Relaxed structures from a DFT study of these cases:
- HfCl4 adsorbed on a full inhibitor layer of isopropanol (bound by iPrOH + OH* → C3H7O* + H2O; 5.0 per nm²) on amorphous HfO2 with 6.7 OH per nm²
- the reaction [C3H7O]* + HfCl4 → Cl* + [C3H7O]HfCl3 at a full inhibitor layer of isopropanol (bound by iPrOH + OH* → C3H7O* + H2O; 5.0 per nm²) on amorphous HfO2 with 6.7 OH per nm²
- the reaction HfCl4 → HfCl3* + Cl* at a full inhibitor layer of isopropanol (bound by iPrOH + OH* → C3H7O* + H2O; 5.0 per nm²) on amorphous HfO2 with 6.7 OH per nm²
- the reaction O-H* + HfCl4 → O-HfCl3* + HCl at a full inhibitor layer of isopropanol (bound by iPrOH + OH* → C3H7O* + H2O; 5.0 per nm²) on amorphous HfO2 with 6.7 OH per nm²
- HfCl4 adsorbed on a full inhibitor layer of isopropanol (bound by iPrOH + OH* → C3H7O* + H2O; 5.0 per nm²), less one molecule per cell, on amorphous HfO2 with 6.7 OH per nm²
- the reaction HfCl4 → HfCl3* + Cl* at a full inhibitor layer of isopropanol (bound by iPrOH + OH* → C3H7O* + H2O; 5.0 per nm²), less one molecule per cell, on amorphous HfO2 with 6.7 OH per nm²
- the reaction [C3H7O]* + HfCl4 → Cl* + [C3H7O]HfCl3 at a full inhibitor layer of isopropanol (bound by iPrOH + OH* → C3H7O* + H2O; 5.0 per nm²), less one molecule per cell, on amorphous HfO2 with 6.7 OH per nm²
- the reaction O-H* + HfCl4 → O-HfCl3* + HCl at a full inhibitor layer of isopropanol (bound by iPrOH + OH* → C3H7O* + H2O; 5.0 per nm²), less one molecule per cell, on amorphous HfO2 with 6.7 OH per nm²

They can include metastable forms and reference structures, such as a clean host or a free molecule. Learned potentials proposed many of the starting structures, and made any amorphous part.

A slab (C18Cl4H50Hf29O63), relaxed in r2SCAN+rVV10 with the first 49 atoms held:
164
Lattice="11.0452 0 0 -0.3012 10.8186 0 0 0 32.5" pbc="T T F"
H 3.936 6.808 6
O 4.147 7.473 6.655
H 0.503 1.544 7.021
H 2.618 3.776 7.005
O 1.034 0.885 7.479
O 1.971 3.436 7.627
H 6.892 8.544 7.691
O 1.544 9.102 7.869
O 9.528 8.735 8.066
Hf 3.057 7.979 8.209
H 4.377 10.627 8.22
O 2.018 6.307 8.3
O 4.565 9.685 8.312
O 6.901 8.257 8.61
Hf -0.088 9.996 8.559
O 10.165 4.413 8.75
Hf 2.333 1.742 8.914
O 4.261 1.958 8.916
Hf 1.026 4.792 8.981
H 6.879 6.044 8.958
O 9.872 0.572 9.287
O 6.962 5.309 9.578
O 7.571 2.533 9.751
Hf 8.725 8.243 9.782
O 1.72 0.124 9.932
Hf 5.617 9.168 10.042
O 1.548 3.061 10.13
Hf 8.717 4.309 10.109
O 3.958 7.954 10.117
Hf 5.618 2.347 10.356
O 9.403 6.454 10.389
O 10.53 9.066 10.431
O 5.564 0.263 10.567
Hf 8.797 1.012 10.78
O 7.66 9.826 10.836
O 0.983 5.385 10.872
O 5.046 4.194 10.951
O 6.887 7.56 10.973
O 9.74 2.813 11.216
Hf 6.206 5.764 11.69
O 1.466 8.172 11.661
Hf 0.733 10.249 11.7
Hf -0.152 6.857 11.828
Hf 0.517 3.438 11.92
O 7.726 4.499 11.956
O 4.279 2.079 12.061
O 6.846 1.814 12.203
Hf 3.387 7.977 12.179
O 5.192 9.052 12.168
O 9.951 0.173 12.266
O 0.977 1.478 12.339
O 4.161 6.11 12.333
O 10.269 5.024 12.55
O 2.799 10.198 12.557
Hf 5.137 0.294 12.656
Hf 4.02 4.011 12.759
O 9.399 8.109 12.792
Hf 7.359 8.643 12.777
O 2.086 3.871 13.175
O 6.757 6.829 13.467
O 6.691 10.428 13.506
Hf 7.434 3.124 13.603
O 5.741 4.243 13.651
O 0.449 9.919 13.724
O 0.431 6.837 13.84
Hf 10.768 1.068 13.98
O -0.08 3.146 14.204
O 3.046 8.126 14.234
O 8.837 1.744 14.299
Hf 10.243 5.125 14.521
O 4.435 0.112 14.581
Hf 10.158 8.601 14.715
O 8.283 4.694 14.832
Hf 2.232 10.113 14.787
O 7.895 8.683 14.918
O 6.498 1.828 15.02
H 5.645 5.062 14.981
O 3.213 5.167 15.047
Hf 7.88 0.148 15.149
O 1.531 1.226 15.077
Hf 1.849 3.344 15.184
Hf 1.94 6.786 15.296
O 3.837 2.833 15.378
O 9.594 10.502 15.374
Hf 7.531 6.583 15.464
O 9.56 6.811 15.498
O 0.753 5.053 15.759
O 0.98 8.588 15.799
O 5.779 5.473 15.894
H 5.309 8.445 15.932
Hf 4.909 1.358 16.128
H 7.898 3.276 16.848
O 2.997 10.801 16.771
O 6.257 10.78 16.775
Hf 4.135 4.703 16.909
C 5.306 8.566 17.023
O 2.876 6.512 17.117
H 10.626 3.478 17.228
H 7.362 9.096 17.194
H 0.254 10.596 17.226
O 2.329 3.601 17.314
H 4.323 8.961 17.283
O 5.299 2.908 17.543
O 7.736 6.684 17.459
H 5.44 7.593 17.492
H 9.716 8.504 17.538
C 6.39 9.515 17.475
H 7.839 1.692 17.678
H 2.29 1.441 17.8
C 7.749 2.773 17.804
H 9.648 5.992 17.766
C 2.523 0.38 17.927
H 2.851 6.949 17.968
C 0.926 10.433 18.068
H 0.232 2.13 18.187
C 0.081 3.211 18.161
H 1.114 9.362 18.151
C 1.387 3.957 18.344
H 1.19 5.033 18.256
C 8.895 6.619 18.269
C 6.423 3.154 18.428
H 8.542 3.086 18.481
C 9.521 7.992 18.481
H 6.438 4.232 18.593
O 4.594 5.364 18.71
H 10.454 3.477 18.978
H 10.478 7.893 18.999
C 6.42 9.714 18.974
H 0.422 10.769 18.978
H 4.285 0.799 19.113
H 8.864 8.628 19.083
C 3.366 0.215 19.176
H 3.522 7.902 19.259
H 3.315 9.984 19.332
H 7.21 10.411 19.259
H 5.468 10.081 19.353
H 8.165 4.988 19.494
H 5.716 6.864 19.482
H 6.626 8.754 19.45
H 6.266 1.38 19.647
C 8.577 5.989 19.617
C 1.976 3.652 19.712
C 6.2 2.462 19.756
H 2.973 4.077 19.807
C 4.854 6.247 19.771
H 2.038 2.573 19.869
H 2.82 0.561 20.057
C 3.671 7.172 20.059
H 5.225 2.722 20.169
H 9.483 5.918 20.227
H 2.755 6.59 20.201
H 7.848 6.593 20.161
H 6.971 2.766 20.47
H 1.335 4.071 20.493
Cl 9.673 0.961 20.7
H 6.098 4.856 20.867
C 5.232 5.491 21.039
H 3.848 7.751 20.968
H 4.404 4.866 21.383
Cl 0.668 8.924 21.57
H 5.481 6.197 21.835
Hf 9.807 10.068 22.18
Cl 7.993 8.655 22.302
Cl 10.454 0.17 24.259

A slab (C18Cl4H50Hf29O63), relaxed in r2SCAN+rVV10 with the first 49 atoms held:
164
Lattice="11.0452 0 0 -0.3012 10.8186 0 0 0 32.5" pbc="T T F"
H 3.936 6.808 6
O 4.147 7.473 6.655
H 0.503 1.544 7.021
H 2.618 3.776 7.005
O 1.034 0.885 7.479
O 1.971 3.436 7.627
H 6.892 8.544 7.691
O 1.544 9.102 7.869
O 9.528 8.735 8.066
Hf 3.057 7.979 8.209
H 4.377 10.627 8.22
O 2.018 6.307 8.3
O 4.565 9.685 8.312
O 6.901 8.257 8.61
Hf -0.088 9.996 8.559
O 10.165 4.413 8.75
Hf 2.333 1.742 8.914
O 4.261 1.958 8.916
Hf 1.026 4.792 8.981
H 6.879 6.044 8.958
O 9.872 0.572 9.287
O 6.962 5.309 9.578
O 7.571 2.533 9.751
Hf 8.725 8.243 9.782
O 1.72 0.124 9.932
Hf 5.617 9.168 10.042
O 1.548 3.061 10.13
Hf 8.717 4.309 10.109
O 3.958 7.954 10.117
Hf 5.618 2.347 10.356
O 9.403 6.454 10.389
O 10.53 9.066 10.431
O 5.564 0.263 10.567
Hf 8.797 1.012 10.78
O 7.66 9.826 10.836
O 0.983 5.385 10.872
O 5.046 4.194 10.951
O 6.887 7.56 10.973
O 9.74 2.813 11.216
Hf 6.206 5.764 11.69
O 1.466 8.172 11.661
Hf 0.733 10.249 11.7
Hf -0.152 6.857 11.828
Hf 0.517 3.438 11.92
O 7.726 4.499 11.956
O 4.279 2.079 12.061
O 6.846 1.814 12.203
Hf 3.387 7.977 12.179
O 5.192 9.052 12.168
O 9.952 0.174 12.266
O 0.978 1.479 12.34
O 4.162 6.111 12.334
O 10.269 5.025 12.551
O 2.799 10.198 12.558
Hf 5.138 0.293 12.656
Hf 4.022 4.009 12.762
O 9.399 8.11 12.792
Hf 7.359 8.643 12.777
O 2.085 3.877 13.174
O 6.759 6.83 13.468
O 6.692 10.427 13.508
Hf 7.436 3.127 13.6
O 5.744 4.248 13.649
O 0.448 9.919 13.724
O 0.429 6.838 13.841
Hf 10.768 1.068 13.98
O -0.08 3.146 14.202
O 3.046 8.126 14.234
O 8.837 1.747 14.3
Hf 10.244 5.126 14.522
O 4.437 0.106 14.581
Hf 10.157 8.603 14.716
O 8.283 4.697 14.832
Hf 2.23 10.113 14.789
O 7.897 8.683 14.919
O 6.496 1.829 15.012
H 5.648 5.069 14.978
O 3.214 5.174 15.048
Hf 7.881 0.151 15.15
O 1.529 1.225 15.079
Hf 1.849 3.341 15.179
O 3.839 2.832 15.347
Hf 1.937 6.789 15.295
O 9.595 10.504 15.374
Hf 7.535 6.587 15.468
O 9.563 6.811 15.502
O 0.755 5.05 15.758
O 0.981 8.592 15.799
O 5.78 5.48 15.891
H 5.308 8.459 15.947
Hf 4.906 1.363 16.117
H 7.884 3.321 16.777
O 3 10.804 16.771
O 6.265 10.796 16.782
Hf 4.132 4.717 16.903
C 5.315 8.581 17.038
O 2.87 6.517 17.118
H 10.646 3.429 17.21
H 7.374 9.109 17.183
O 2.342 3.591 17.304
H 4.335 8.978 17.305
H 0.266 10.544 17.306
O 5.303 2.923 17.52
O 7.732 6.689 17.464
H 5.452 7.608 17.507
H 9.795 8.426 17.52
C 6.406 9.529 17.478
H 7.888 1.754 17.642
C 7.763 2.835 17.745
H 2.279 1.422 17.816
H 9.613 5.928 17.799
C 2.543 0.369 17.943
H 2.841 6.953 17.97
C 0.099 3.171 18.146
C 0.971 10.387 18.122
H 0.262 2.091 18.175
H 1.182 5.007 18.245
H 1.19 9.32 18.175
C 1.394 3.934 18.334
C 8.884 6.599 18.284
C 6.436 3.189 18.38
H 8.552 3.191 18.404
C 9.561 7.95 18.473
H 6.435 4.266 18.551
O 4.588 5.37 18.708
H 10.463 3.427 18.959
H 10.504 7.828 19.011
C 6.46 9.729 18.975
H 4.328 0.837 19.074
H 8.928 8.629 19.05
H 0.491 10.692 19.057
C 3.424 0.235 19.169
H 3.529 7.909 19.248
H 7.265 10.414 19.244
H 3.404 10.011 19.324
H 5.521 10.111 19.369
H 8.045 5.046 19.545
H 5.713 6.861 19.493
H 6.663 8.768 19.453
H 6.345 1.408 19.594
C 8.539 6.012 19.646
C 6.248 2.487 19.709
C 1.982 3.638 19.703
H 2.974 4.075 19.8
C 4.845 6.248 19.773
H 2.055 2.561 19.865
H 2.899 0.575 20.064
H 5.278 2.719 20.15
C 3.667 7.182 20.052
H 9.447 5.875 20.241
H 2.746 6.607 20.189
H 7.87 6.68 20.197
H 7.026 2.832 20.4
H 1.336 4.053 20.482
Cl 9.62 1.016 20.734
H 6.074 4.849 20.874
C 5.208 5.484 21.041
H 3.842 7.763 20.961
H 4.375 4.858 21.373
H 5.452 6.182 21.845
Cl 6.32 0.154 22.434
Hf 8.311 1.301 22.611
Cl 7.983 3.542 23.038
Cl 9.465 0.416 24.391

A slab (C18Cl4H50Hf29O63), relaxed in r2SCAN+rVV10 with the first 49 atoms held:
164
Lattice="11.0452 0 0 -0.3012 10.8186 0 0 0 32.5" pbc="T T F"
H 3.936 6.808 6
O 4.147 7.473 6.655
H 0.503 1.544 7.021
H 2.618 3.776 7.005
O 1.034 0.885 7.479
O 1.971 3.436 7.627
H 6.892 8.544 7.691
O 1.544 9.102 7.869
O 9.528 8.735 8.066
Hf 3.057 7.979 8.209
H 4.377 10.627 8.22
O 2.018 6.307 8.3
O 4.565 9.685 8.312
O 6.901 8.257 8.61
Hf -0.088 9.996 8.559
O 10.165 4.413 8.75
Hf 2.333 1.742 8.914
O 4.261 1.958 8.916
Hf 1.026 4.792 8.981
H 6.879 6.044 8.958
O 9.872 0.572 9.287
O 6.962 5.309 9.578
O 7.571 2.533 9.751
Hf 8.725 8.243 9.782
O 1.72 0.124 9.932
Hf 5.617 9.168 10.042
O 1.548 3.061 10.13
Hf 8.717 4.309 10.109
O 3.958 7.954 10.117
Hf 5.618 2.347 10.356
O 9.403 6.454 10.389
O 10.53 9.066 10.431
O 5.564 0.263 10.567
Hf 8.797 1.012 10.78
O 7.66 9.826 10.836
O 0.983 5.385 10.872
O 5.046 4.194 10.951
O 6.887 7.56 10.973
O 9.74 2.813 11.216
Hf 6.206 5.764 11.69
O 1.466 8.172 11.661
Hf 0.733 10.249 11.7
Hf -0.152 6.857 11.828
Hf 0.517 3.438 11.92
O 7.726 4.499 11.956
O 4.279 2.079 12.061
O 6.846 1.814 12.203
Hf 3.387 7.977 12.179
O 5.192 9.052 12.168
O 9.952 0.174 12.266
O 0.977 1.479 12.339
O 4.162 6.11 12.329
O 10.269 5.024 12.55
O 2.798 10.197 12.559
Hf 5.14 0.294 12.656
Hf 4.021 4.01 12.759
O 9.398 8.109 12.792
Hf 7.361 8.641 12.777
O 2.086 3.873 13.176
O 6.758 6.829 13.466
O 6.693 10.426 13.507
Hf 7.434 3.124 13.604
O 5.74 4.24 13.654
O 0.448 9.919 13.724
O 0.431 6.836 13.84
Hf 10.767 1.068 13.98
O -0.081 3.146 14.204
O 3.046 8.126 14.234
O 8.837 1.745 14.301
Hf 10.243 5.125 14.522
O 4.436 0.111 14.58
Hf 10.158 8.601 14.716
O 8.283 4.693 14.834
Hf 2.233 10.113 14.785
O 7.894 8.682 14.92
O 6.498 1.827 15.021
H 5.649 5.056 14.98
Hf 7.88 0.147 15.15
O 1.53 1.225 15.079
O 3.214 5.17 15.051
Hf 1.849 3.343 15.184
Hf 1.938 6.787 15.297
O 3.837 2.833 15.376
O 9.594 10.502 15.376
Hf 7.531 6.582 15.465
O 9.56 6.811 15.499
O 0.753 5.051 15.759
O 0.979 8.588 15.798
O 5.781 5.469 15.895
H 5.313 8.444 15.933
Hf 4.909 1.359 16.127
H 7.897 3.278 16.846
O 2.999 10.802 16.772
O 6.259 10.78 16.777
Hf 4.135 4.706 16.909
C 5.307 8.567 17.024
O 2.874 6.514 17.118
H 10.632 3.466 17.227
H 7.362 9.095 17.193
H 0.258 10.587 17.233
O 2.33 3.599 17.314
H 4.324 8.964 17.279
O 5.299 2.909 17.542
O 7.737 6.686 17.459
H 5.436 7.593 17.494
H 9.721 8.502 17.533
C 6.392 9.514 17.476
H 7.842 1.696 17.679
H 2.29 1.437 17.805
C 7.748 2.777 17.804
H 9.645 5.987 17.769
C 2.526 0.376 17.93
H 2.842 6.955 17.967
C 0.933 10.425 18.073
H 0.237 2.123 18.193
C 0.085 3.204 18.162
H 1.125 9.354 18.152
C 1.39 3.952 18.345
H 1.189 5.027 18.259
C 8.895 6.62 18.269
C 6.421 3.156 18.426
H 8.54 3.094 18.479
C 9.526 7.99 18.477
H 6.435 4.233 18.593
O 4.593 5.368 18.71
H 10.455 3.472 18.976
H 10.485 7.889 18.992
C 6.424 9.711 18.975
H 0.429 10.756 18.985
H 4.287 0.803 19.115
H 8.875 8.63 19.08
C 3.373 0.212 19.176
H 3.508 7.899 19.264
H 3.331 9.982 19.323
H 7.216 10.406 19.261
H 5.474 10.08 19.356
H 8.158 4.997 19.501
H 5.705 6.872 19.486
H 6.629 8.75 19.45
H 6.263 1.381 19.642
C 8.574 5.996 19.62
C 1.98 3.646 19.712
C 6.201 2.462 19.755
H 2.975 4.077 19.808
C 4.847 6.249 19.773
H 2.049 2.568 19.864
H 2.826 0.546 20.061
C 3.66 7.168 20.062
H 5.228 2.724 20.172
H 9.481 5.923 20.229
H 2.746 6.582 20.201
H 7.849 6.606 20.162
H 6.975 2.762 20.467
H 1.34 4.059 20.496
Cl 9.695 0.963 20.735
H 6.097 4.862 20.87
C 5.228 5.493 21.04
H 3.832 7.745 20.973
H 4.403 4.865 21.383
Cl 0.619 8.874 21.598
H 5.473 6.2 21.837
Hf 9.784 10.057 22.212
Cl 7.939 8.685 22.321
Cl 10.449 0.143 24.293

A slab (C18Cl4H50Hf29O63), relaxed in r2SCAN+rVV10 with the first 49 atoms held:
164
Lattice="11.0452 0 0 -0.3012 10.8186 0 0 0 32.5" pbc="T T F"
H 3.936 6.808 6
O 4.147 7.473 6.655
H 0.503 1.544 7.021
H 2.618 3.776 7.005
O 1.034 0.885 7.479
O 1.971 3.436 7.627
H 6.892 8.544 7.691
O 1.544 9.102 7.869
O 9.528 8.735 8.066
Hf 3.057 7.979 8.209
H 4.377 10.627 8.22
O 2.018 6.307 8.3
O 4.565 9.685 8.312
O 6.901 8.257 8.61
Hf -0.088 9.996 8.559
O 10.165 4.413 8.75
Hf 2.333 1.742 8.914
O 4.261 1.958 8.916
Hf 1.026 4.792 8.981
H 6.879 6.044 8.958
O 9.872 0.572 9.287
O 6.962 5.309 9.578
O 7.571 2.533 9.751
Hf 8.725 8.243 9.782
O 1.72 0.124 9.932
Hf 5.617 9.168 10.042
O 1.548 3.061 10.13
Hf 8.717 4.309 10.109
O 3.958 7.954 10.117
Hf 5.618 2.347 10.356
O 9.403 6.454 10.389
O 10.53 9.066 10.431
O 5.564 0.263 10.567
Hf 8.797 1.012 10.78
O 7.66 9.826 10.836
O 0.983 5.385 10.872
O 5.046 4.194 10.951
O 6.887 7.56 10.973
O 9.74 2.813 11.216
Hf 6.206 5.764 11.69
O 1.466 8.172 11.661
Hf 0.733 10.249 11.7
Hf -0.152 6.857 11.828
Hf 0.517 3.438 11.92
O 7.726 4.499 11.956
O 4.279 2.079 12.061
O 6.846 1.814 12.203
Hf 3.387 7.977 12.179
O 5.192 9.052 12.168
O 9.956 0.193 12.253
O 0.993 1.5 12.339
O 4.16 6.11 12.339
O 10.27 5.032 12.548
O 2.79 10.184 12.547
Hf 5.167 0.294 12.653
Hf 4.019 3.982 12.721
O 9.388 8.108 12.781
Hf 7.352 8.631 12.778
O 2.101 3.978 13.24
O 6.747 6.827 13.47
O 6.705 10.431 13.486
Hf 7.42 3.134 13.61
O 5.717 4.261 13.633
O 0.416 9.943 13.702
O 0.435 6.84 13.864
Hf 10.749 1.081 13.97
O -0.082 3.155 14.181
O 8.821 1.766 14.298
O 2.967 8.105 14.264
Hf 10.233 5.129 14.523
O 4.432 0.063 14.551
Hf 10.116 8.63 14.709
O 8.283 4.689 14.828
Hf 2.202 10.092 14.765
O 7.877 8.694 14.919
O 6.455 1.82 14.976
H 5.68 5.042 14.983
Hf 7.867 0.156 15.142
O 1.506 1.246 15.069
Hf 1.813 3.317 15.207
O 3.852 2.856 15.31
O 3.187 5.358 15.425
Hf 1.817 6.848 15.413
O 9.572 10.531 15.358
Hf 7.534 6.591 15.49
O 9.556 6.82 15.494
O 0.72 5.041 15.785
O 0.887 8.679 15.765
O 5.843 5.382 15.92
Hf 4.878 1.281 16.093
H 5.34 8.36 16.18
O 2.961 10.764 16.711
O 6.243 10.806 16.742
H 7.885 3.187 16.866
Hf 4.248 4.46 16.864
H 7.408 9.179 17.232
H 0.217 10.702 17.209
O 2.336 3.452 17.266
H 10.563 3.602 17.268
C 5.356 8.608 17.252
O 7.704 6.721 17.437
H 4.377 9.021 17.488
O 5.317 2.737 17.556
H 9.925 8.243 17.56
C 6.451 9.606 17.551
H 2.379 1.406 17.823
H 0.164 2.012 17.755
H 5.508 7.696 17.827
C 2.527 0.331 17.914
C 7.747 2.843 17.893
Cl 2.143 7.236 17.938
H 7.913 1.765 17.951
C 0.056 3.06 18.046
H 9.43 5.857 18.131
C 0.87 10.494 18.056
H 0.961 9.417 18.167
C 1.409 3.678 18.347
C 6.387 3.227 18.42
H 6.335 4.323 18.39
H 1.273 4.762 18.436
C 8.724 6.652 18.425
H 8.492 3.334 18.517
C 9.513 7.948 18.526
O 4.176 5.247 18.641
H 8.895 8.76 18.912
H 0.696 0.072 18.959
H 10.497 3.088 18.954
C 6.586 9.981 19.007
C 3.395 0.044 19.119
H 4.31 0.642 19.093
H 7.4 10.695 19.149
H 10.359 7.812 19.202
H 3.352 9.807 19.165
H 5.664 10.401 19.399
C 1.961 3.098 19.643
H 6.808 9.09 19.591
H 3.048 3.17 19.682
H 7.641 5.312 19.747
H 1.687 2.051 19.755
C 6.144 2.786 19.846
C 8.11 6.295 19.769
H 6.176 1.699 19.926
H 2.874 0.293 20.045
H 7.344 7.025 20.041
Hf 3.298 6.092 20.141
H 5.183 3.153 20.205
H 6.924 3.194 20.492
H 1.543 3.621 20.502
H 8.874 6.289 20.549
Cl 4.45 8.028 20.801
Cl 0.992 6.281 20.951
H 10.672 4.607 21.482
O 3.895 4.954 21.515
Cl 9.898 3.592 21.743
H 3.634 2.381 22.103
H 5.259 4.137 22.771
C 4.185 4.364 22.769
C 3.399 3.074 22.913
H 2.327 3.281 22.895
H 4.442 6.282 23.722
H 3.641 2.588 23.86
C 3.878 5.361 23.872
H 2.812 5.602 23.868
H 4.138 4.946 24.847

A slab (C18Cl3H49Hf29O63), relaxed in r2SCAN+rVV10 with the first 49 atoms held:
162
Lattice="11.0452 0 0 -0.3012 10.8186 0 0 0 32.5" pbc="T T F"
H 3.936 6.808 6
O 4.147 7.473 6.655
H 0.503 1.544 7.021
H 2.618 3.776 7.005
O 1.034 0.885 7.479
O 1.971 3.436 7.627
H 6.892 8.544 7.691
O 1.544 9.102 7.869
O 9.528 8.735 8.066
Hf 3.057 7.979 8.209
H 4.377 10.627 8.22
O 2.018 6.307 8.3
O 4.565 9.685 8.312
O 6.901 8.257 8.61
Hf -0.088 9.996 8.559
O 10.165 4.413 8.75
Hf 2.333 1.742 8.914
O 4.261 1.958 8.916
Hf 1.026 4.792 8.981
H 6.879 6.044 8.958
O 9.872 0.572 9.287
O 6.962 5.309 9.578
O 7.571 2.533 9.751
Hf 8.725 8.243 9.782
O 1.72 0.124 9.932
Hf 5.617 9.168 10.042
O 1.548 3.061 10.13
Hf 8.717 4.309 10.109
O 3.958 7.954 10.117
Hf 5.618 2.347 10.356
O 9.403 6.454 10.389
O 10.53 9.066 10.431
O 5.564 0.263 10.567
Hf 8.797 1.012 10.78
O 7.66 9.826 10.836
O 0.983 5.385 10.872
O 5.046 4.194 10.951
O 6.887 7.56 10.973
O 9.74 2.813 11.216
Hf 6.206 5.764 11.69
O 1.466 8.172 11.661
Hf 0.733 10.249 11.7
Hf -0.152 6.857 11.828
Hf 0.517 3.438 11.92
O 7.726 4.499 11.956
O 4.279 2.079 12.061
O 6.846 1.814 12.203
Hf 3.387 7.977 12.179
O 5.192 9.052 12.168
O 9.956 0.194 12.254
O 0.993 1.501 12.34
O 4.159 6.109 12.337
O 10.27 5.031 12.548
O 2.791 10.184 12.546
Hf 5.165 0.294 12.652
Hf 4.017 3.983 12.72
O 9.388 8.109 12.778
Hf 7.352 8.63 12.778
O 2.1 3.974 13.241
O 6.746 6.825 13.47
O 6.706 10.432 13.483
Hf 7.419 3.134 13.609
O 5.713 4.257 13.636
O 0.417 9.943 13.702
O 0.434 6.84 13.864
Hf 10.752 1.082 13.971
O -0.081 3.156 14.186
O 8.822 1.768 14.299
O 2.968 8.104 14.264
Hf 10.232 5.131 14.523
O 4.433 0.057 14.55
Hf 10.116 8.63 14.706
O 8.281 4.689 14.83
Hf 2.202 10.091 14.767
O 7.877 8.694 14.915
O 6.454 1.819 14.975
H 5.677 5.042 14.989
Hf 7.869 0.156 15.138
O 1.505 1.245 15.076
Hf 1.813 3.32 15.213
O 3.846 2.846 15.324
O 3.182 5.344 15.418
Hf 1.821 6.846 15.415
O 9.573 10.53 15.358
Hf 7.532 6.59 15.492
O 9.553 6.821 15.49
O 0.716 5.044 15.79
O 0.884 8.678 15.764
O 5.839 5.382 15.926
Hf 4.88 1.274 16.094
H 5.356 8.363 16.184
O 2.966 10.757 16.71
O 6.254 10.809 16.745
H 7.862 3.191 16.846
Hf 4.242 4.456 16.869
H 7.434 9.184 17.213
H 0.225 10.707 17.219
O 2.326 3.456 17.279
H 10.558 3.588 17.259
C 5.383 8.608 17.257
O 7.719 6.714 17.442
H 4.407 9.02 17.501
C 6.479 9.606 17.546
O 5.311 2.731 17.557
H 9.975 8.209 17.559
H 2.394 1.404 17.825
H 0.154 2.014 17.793
H 5.539 7.695 17.829
C 2.539 0.327 17.916
H 7.92 1.767 17.927
C 7.742 2.843 17.873
Cl 2.205 7.252 17.915
C 0.044 3.069 18.055
H 9.461 5.822 18.059
C 0.881 10.493 18.063
H 0.971 9.416 18.17
C 6.384 3.213 18.418
C 1.393 3.696 18.354
H 6.326 4.309 18.402
H 1.257 4.781 18.433
C 8.767 6.61 18.398
H 8.491 3.344 18.484
C 9.562 7.899 18.52
O 4.197 5.243 18.642
H 8.945 8.706 18.919
H 0.713 0.07 18.969
H 10.475 3.123 18.955
C 6.634 9.974 19.001
C 3.412 0.036 19.116
H 4.337 0.616 19.077
H 7.446 10.692 19.134
H 10.407 7.748 19.195
H 3.351 9.795 19.169
H 5.715 10.386 19.41
H 6.87 9.08 19.575
H 1.743 2.065 19.737
C 1.928 3.135 19.663
H 7.647 5.271 19.684
C 8.195 6.21 19.749
C 6.149 2.753 19.839
H 3.002 3.293 19.763
H 6.207 1.667 19.91
H 2.904 0.302 20.044
H 7.501 6.973 20.11
H 5.18 3.095 20.199
Hf 3.384 6.122 20.167
H 6.916 3.175 20.492
H 1.424 3.614 20.503
H 8.998 6.096 20.481
Cl 4.539 8.068 20.809
Cl 1.119 6.289 20.966
O 4.034 4.977 21.517
H 3.547 2.47 22.21
H 5.341 4.087 22.785
C 4.293 4.416 22.789
C 3.392 3.211 22.995
H 2.345 3.523 22.979
H 4.743 6.336 23.659
C 4.101 5.478 23.856
H 3.062 5.816 23.858
H 3.6 2.741 23.958
H 4.341 5.079 24.843
